{"formula": "Zn8Se4Te3S", "sg": "R3m", "xc": "PBEsol", "electron band mass [m₀]": 0.09}
{"formula": "Ca4CuAg3Te4F4", "sg": "I-42m", "xc": "PBEsol", "electron band mass [m₀]": 0.22}
{"formula": "kesterite Cu2ZnSiS4", "sg": "I-4", "xc": "PBEsol", "electron band mass [m₀]": 0.21}
{"formula": "Ag2Cu4AsPS8", "sg": "Pm", "xc": "PBEsol", "electron band mass [m₀]": 0.15}
{"formula": "NiSe5SF2", "sg": "P1", "xc": "BEEF-vdW", "electron band mass [m₀]": 1.07}
{"formula": "LiSn3BiTe5", "sg": "R3m", "xc": "r2SCAN", "electron band mass [m₀]": 0.23}
{"formula": "Ba2CaB2S6", "sg": "C2/m", "xc": "MS2", "electron band mass [m₀]": 0.81}
{"formula": "ordered MoS1.5Te0.5", "sg": "C2/m", "case": "2D form, 2-layer", "xc": "HSE12s", "electron band mass [m₀]": 0.59}
{"formula": "Ba2MgS2I2", "sg": "I4/mmm", "xc": "r²SCAN+rVV10+SOC", "electron band mass [m₀]": 0.51}
{"formula": "Al2Ga4N2P3As", "sg": "P1", "xc": "r2SCAN", "remark": "doubtful: the gap is so narrow that the bands may be inverted", "electron band mass [m₀]": 0.11}
{"formula": "RbLuO2", "sg": "P63/mmc", "xc": "r²SCAN+D3(BJ)", "electron band mass [m₀]": 0.57}
{"formula": "Mg2CdHgSe4", "sg": "I-4", "xc": "r2SCAN", "electron band mass [m₀]": 0.16}